Computed values

transition-state theory on r2SCAN+rVV10 run on single Mn adatom at an A step (with a square microfacet) of Ir(111) (remark: this method missed its lab check on barriers) finished: periphery-diffusion hopping rate per path along the foot of the step at 25 °C = 940 s⁻¹, periphery-diffusion hopping rate per path along the foot of the step at 100 °C = 84000 s⁻¹, periphery-diffusion hopping rate per path along the foot of the step at 250 °C = 1.4e+07 s⁻¹, periphery-diffusion hopping rate per path along the foot of the step at 400 °C = 2.5e+08 s⁻¹
transition-state theory on RPBE with r2SCAN+rVV10's prefactor run on Sn monomer at a close-packed step on Mo(110) (remark: the same calculation in r2SCAN+rVV10 missed its lab check on barriers) finished: periphery-diffusion hopping rate per path along the foot of the step at 25 °C = 4e+06 s⁻¹, periphery-diffusion hopping rate per path along the foot of the step at 100 °C = 5.5e+07 s⁻¹, periphery-diffusion hopping rate per path along the foot of the step at 250 °C = 1.1e+09 s⁻¹, periphery-diffusion hopping rate per path along the foot of the step at 400 °C = 5.8e+09 s⁻¹
transition-state theory on RPBE with r2SCAN+rVV10's prefactor run on a single Au adatom at a B step (with a triangular microfacet) of Mg(0001) (remark: the same calculation in r2SCAN+rVV10 missed its lab check on barriers; the adatom is metastable, as it's lower once it enters or rearranges the surface) finished: periphery-diffusion hopping rate per path along the foot of the step at 25 °C = 2e+07 s⁻¹, periphery-diffusion hopping rate per path along the foot of the step at 100 °C = 1.9e+08 s⁻¹, periphery-diffusion hopping rate per path along the foot of the step at 250 °C = 2.4e+09 s⁻¹, periphery-diffusion hopping rate per path along the foot of the step at 400 °C = 1e+10 s⁻¹
transition-state theory on PBEsol run on a single Pt adatom at a close-packed step of Ta(110) (remark: the same calculation in r2SCAN+rVV10 missed its lab check on barriers) finished: periphery-diffusion hopping rate per path along the foot of the step at 25 °C = 28 s⁻¹, periphery-diffusion hopping rate per path along the foot of the step at 100 °C = 4100 s⁻¹, periphery-diffusion hopping rate per path along the foot of the step at 250 °C = 1.2e+06 s⁻¹, periphery-diffusion hopping rate per path along the foot of the step at 400 °C = 2.8e+07 s⁻¹
transition-state theory on r2SCAN+rVV10 run on Nb monomer at a close-packed step on W(110) (remark: this method missed its lab check on barriers; the slab's magnetism may be an artefact) finished: periphery-diffusion hopping rate per path along the foot of the step at 25 °C = 1.5 s⁻¹, periphery-diffusion hopping rate per path along the foot of the step at 100 °C = 450 s⁻¹, periphery-diffusion hopping rate per path along the foot of the step at 250 °C = 290000 s⁻¹, periphery-diffusion hopping rate per path along the foot of the step at 400 °C = 1e+07 s⁻¹
transition-state theory on PBEsol run on a single Sb adatom at a B step (with a triangular microfacet) of Ti(0001) (remark: the same calculation in r2SCAN+rVV10 missed its lab check on barriers) finished: periphery-diffusion hopping rate per path along the foot of the step at 25 °C = 1.2e+09 s⁻¹, periphery-diffusion hopping rate per path along the foot of the step at 100 °C = 5.6e+09 s⁻¹, periphery-diffusion hopping rate per path along the foot of the step at 250 °C = 3.2e+10 s⁻¹, periphery-diffusion hopping rate per path along the foot of the step at 400 °C = 8.3e+10 s⁻¹
transition-state theory on r2SCAN+rVV10 with PBEsol's prefactor run on single Co atom adsorbed at the B step edge (triangular microfacet) of Ru(0001) (remark: this method missed its lab check on barriers; the program warned about an electronic state; the slab's magnetism may be an artefact) finished: periphery-diffusion hopping rate per path along the foot of the step at 25 °C = 3000 s⁻¹, periphery-diffusion hopping rate per path along the foot of the step at 100 °C = 180000 s⁻¹, periphery-diffusion hopping rate per path along the foot of the step at 250 °C = 1.9e+07 s⁻¹, periphery-diffusion hopping rate per path along the foot of the step at 400 °C = 2.5e+08 s⁻¹
transition-state theory on RPBE with PBEsol's prefactor run on a single Zr adatom at a B step (with a triangular microfacet) of Rh(111) (remark: the same calculation in r2SCAN+rVV10 missed its lab check on barriers) finished: periphery-diffusion hopping rate per path along the foot of the step at 25 °C = 2.6e+07 s⁻¹, periphery-diffusion hopping rate per path along the foot of the step at 100 °C = 2.3e+08 s⁻¹, periphery-diffusion hopping rate per path along the foot of the step at 250 °C = 2.9e+09 s⁻¹, periphery-diffusion hopping rate per path along the foot of the step at 400 °C = 1.1e+10 s⁻¹